At the r2SCAN+U level, Fe2GeO5 [P-1] shows a modulus of rigidity of 75 GPa and an elastic modulus of 191 GPa.
According to r2SCANh, ZrLaSbO6 [P312, no. 149] has a calculated band gap of 4.9 eV.
According to r²SCAN, AlB2-type Ga2Ca [P6/mmm, no. 191] has a volume of 23 Å³ per atom.
According to r²SCAN, tetragonal double perovskite GaSr2SbO6 has an enthalpy of formation of -2.5 eV/atom.
At the r2SCAN+U level, Mo3BaO10 [P21/c, no. 14] shows an optical permittivity ε_opt of 4.35, a frequency of the lowest-lying optical mode of 40 cm⁻¹, a highest zone-centre vibrational frequency including the LO shift of 1004 cm⁻¹ and a spectral width with ε′ < 0 between 770 and 1250 cm⁻¹ of 0 cm⁻¹.
According to r²SCAN, ScMn2O6 [P42/mnm, no. 136] has an enthalpy of formation of -2.3 eV/atom.
At the Meep, on r2SCAN+rVV10 level, PbCu2HgTe2S2 [C2] shows a wire-grid extinction ratio (ER) at λ = 365 nm of 18.8 dB and a transmittance of the wire-grid polariser at a wavelength of 365 nm of 71 %.
According to r²SCAN, RhFe3 [P4/mmm, no. 123] has a modulus of rigidity of 98 GPa and an elastic modulus of 254 GPa.